DFT results

NbVPt6 in P4/mmm, tetragonal / r2SCAN with spin–orbit coupling / magnetocrystalline anisotropy constant -0.54 MJ/m³ / magneto-crystalline anisotropy energy E$_{MCA}$ -0.42 meV per magnetic atom
MgRh3O6 in P2/m / DFT-r2SCAN / Weiss constant θ 60 K
As2TeSe2 in C2/m, F on Te's site, in the growth that favours it most / r2SCAN+rVV10 with HSE06 band edges / formation energy (E$_{F}$ = E$_{g}$/2) 1.06 eV
HfO2 in Pca21, interstitial Mg, in the growth that favours it most / r2SCAN with HSE06 band edges (remark: further charges may be stable) / ΔE$_{f}$(q = +1) with the Fermi energy at the VBM 0.13 eV
intermetallic NbCo$_{2}$Cu in P4/mmm, no. 123 / DFT-r2SCAN (remark: The state that began with all its spins parallel has lost its moments, and lies 14 meV per spin above this order in r2SCAN, which is far less than parallel spins do in the model. So its spins don't follow the model, and none of these values can be relied on) / T$_{N}$ 276 K / mean-field estimate of the ordering temperature 348 K / Weiss constant θ -869 K / spin-wave bandwidth 336 meV / maximum spin wave speed c$_{max}$ 150 km s⁻¹ / smallest spin wave velocity 100 km s⁻¹
Sb2Te3 on BiBrTe / HSE06 with a spin-orbit shift / theoretical band gap E$_{g}$ of BiBrTe 1.226 eV / theoretical band gap E$_{g}$ of Sb$_{2}$Te$_{3}$ 0.718 eV
gamma-In2Se3 in P61, holes / HSE06 with spin–orbit coupling / 300 K Seebeck coefficient when doped to 1e+18 carriers per cubic centimeter 541 μV K⁻¹ / 300 K Seebeck coefficient when doped to 1e+19 carriers per cubic centimeter 347 μV K⁻¹ / 300 K Seebeck coefficient when doped to 1e+20 carriers per cubic centimeter 177 μV K⁻¹ / 300 K Seebeck coefficient when doped to 1e+21 carriers per cubic centimeter 60 μV K⁻¹
rubidium calcium palladium fluoride Rb$_{2}$CaPd$_{3}$F$_{12}$ in P-1, no. 2 / DFT-r2SCAN / electron band mass 4.60 m0
MgO(100) (Fm-3m) grown on BP(100) (F-43m) / r2SCAN+rVV10 / shortest film–substrate distance 1.56 Å / interface dipole (ID) -2.67 eV
intermetallic TiMo$_{4}$Cr in C2/m, no. 12 / r2SCAN with spin–orbit coupling / magnetocrystalline anisotropy constant 0.026 MJ/m³ / magneto-crystalline anisotropy energy E$_{MCA}$ 0.015 meV per magnetic atom
cobalt manganese oxide Co$_{2}$MnO$_{6}$ in C2/m, no. 12 / r2SCAN+U+rVV10 / in-plane electron effective mass 3.3 m0 / electron density-of-states effective mass 2.4 m0 / CB effective density of states at 300 K 9.4e+19 cm^-3 / energy offset of the next same-spin conduction band 0.25 eV / energy distance to the bottom of the conduction band of opposite spin 0.13 eV / hole effective mass 2.3 m0
intermetallic CaLa$_{2}$Au$_{2}$ in P4/mbm, no. 127, Au-197 Mossbauer data / DFT-r2SCAN / quadrupolar splitting for Au 2.07 mm/s / V$_{zz}$ at the Au nucleus 19.2 ×10²¹ V/m² / Au-site field-gradient asymmetry parameter 0.31
SbTe3O8 in Ia-3 / DFT-r2SCAN / NN Te–O separation 1.89 Å / NN Sb–O separation 2.10 Å
zirconium gold germanide Zr$_{4}$AuGe in P4/mcc, no. 124 / DFT-r2SCAN / V$_{zz}$ at the Au nucleus 9.53 ×10²¹ V/m² / Au-site field-gradient asymmetry parameter 0.00
RuAl(110) (Pm-3m) grown on GeO$_{2}$(10-11) (P3$_{1}$21) / r2SCAN+rVV10 / interface dipole (ID) -0.17 eV
Ca3OsN3 in P63/m / DFT-r2SCAN / V$_{zz}$ at the Os nucleus 33.7 ×10²¹ V/m² / Os-site field-gradient asymmetry parameter 0.00
strontium calcium telluride SrCa$_{2}$Te$_{3}$ in Immm, no. 71, point defect $\mathrm{Sr_{i}}$, in the growth that favours it most / r2SCAN+rVV10 with HSE06 band edges (remark: further charges may be stable) / ΔE$_{f}$(q = +2) with the Fermi energy at the VBM -0.79 eV / ΔE$_{f}$(q = +1) with the Fermi energy at the VBM 1.39 eV / ΔE$_{f}$(q = 0) with the Fermi energy at the VBM 3.68 eV
intermetallic Ba$_{5}$Au$_{2}$Ga$_{2}$ in Cmce, no. 64, Au-197 Mossbauer data / DFT-r2SCAN / quadrupolar splitting for Au 1.64 mm/s / V$_{zz}$ at the Au nucleus 14.7 ×10²¹ V/m² / Au-site field-gradient asymmetry parameter 0.55
BaPtRuO6 in P312 / DFT-r2SCAN / 1D u$_{rms}$(Ba) at 0 K 0.040 Å / 1D u$_{rms}$(Pt) at 0 K 0.029 Å / 1D u$_{rms}$(Ru) at 0 K 0.033 Å / 1D u$_{rms}$(O) at 0 K 0.059 Å
IrF3 in R-3c / DFT-r2SCAN / polaron mass for electrons 4.7 m0 / polaronic hole mass 3.2 m0
yttrium iridium palladium germanide YIrPdGe$_{2}$ in I-4m2, no. 119, Ir-193 Mossbauer data / DFT-r2SCAN / quadrupolar splitting for Ir -1.56 mm/s / V$_{zz}$ at the Ir nucleus -10.1 ×10²¹ V/m² / Ir-site field-gradient asymmetry parameter 0.00
intermetallic Ir$_{4}$InSn$_{6}$ in I-42m, no. 121 / DFT-r2SCAN / V$_{zz}$ at the Ir nucleus -4.42 ×10²¹ V/m² / Ir-site field-gradient asymmetry parameter 0.92 / abs(C$_{Q}$) for Ir 87.3 MHz / maximum iridium nuclear quadrupole resonance (NQR) frequency 49.4 MHz
Ag2Au in C2/m, 197Au Mössbauer spectrum / DFT-r2SCAN / quadrupolar splitting for Au 0.66 mm/s / V$_{zz}$ at the Au nucleus 5.61 ×10²¹ V/m² / Au-site field-gradient asymmetry parameter 0.85
CdAl4P4Se in R3m / HSE06 with spin–orbit coupling / intrinsic carrier concentration n$_{i}$ at T = 900 K 1.2e+14 cm^-3
intermetallic BaMg$_{2}$IrGa in P4/mmm, no. 123 / DFT-r2SCAN / ρ × λ (worst axis) 51.7 ×10⁻¹⁶ Ω m²
scandium cobalt phosphide ScCoP in P-62m, no. 189 / r2SCAN with spin–orbit coupling / Co orbital magnetic moment (spin quantization axis along c) 0.039 μ_B / orbital moment of Co for a-axis magnetisation 0.043 μ_B
InGaAs$_{2}$(001) contacted by YPt$_{3}$ / r2SCAN with HSE06 band edges (remark: this method failed its lab check) / electron Schottky barrier -0.05 eV
CdGeN$_{2}$ in I-42d, no. 122, point defect $\mathrm{Sb_{Ge}}$, in equilibrium with the phases into which the crystal would decompose / r2SCAN with HSE06 band edges (remark: further charges may be stable) / ΔE$_{f}$(q = +1) with the Fermi energy at the VBM -0.10 eV
Y$_{2}$O$_{2}$(CO$_{3}$) in Cmcm, no. 63 / DFT-r2SCAN / polaron mass for electrons 2.6 m0
Bi6SeO12 in R-3, V on Bi's site, in equilibrium with the phases into which the crystal would decompose / r2SCAN with HSE06 band edges (remark: further charges may be stable) / ΔE$_{f}$(q = +2) with the Fermi energy at the VBM -1.34 eV / ΔE$_{f}$(q = 0) with the Fermi energy at the VBM 0.07 eV
SrCa2Ga2 in C2/m / DFT-r2SCAN / abs(C$_{Q}$) for Ca 3.46 MHz / maximum calcium nuclear quadrupole resonance (NQR) frequency 0.731 MHz / V$_{zz}$ at the Ga nucleus 4.22 ×10²¹ V/m² / Ga-site field-gradient asymmetry parameter 0.56 / abs(C$_{Q}$) for Ga 17.4 MHz / maximum gallium nuclear quadrupole resonance (NQR) frequency 9.17 MHz
platinum indium antimonide Pt$_{6}$InSb in P4/mmm, no. 123 / DFT-r2SCAN / abs(C$_{Q}$) for Sb 1.03 MHz / maximum antimony nuclear quadrupole resonance (NQR) frequency 0.309 MHz